compound  space group  system  method  volume per atom [Å³/atom]
1T-HfSe2  P-3m1  +0.8% uniaxial strain along [11-20]  PBE+D3(BJ)  24